DFT results

Task: estimate the r2SCAN result for Sr4Cd5La (P4/mmm).
Answer: calculated band gap 0.00 eV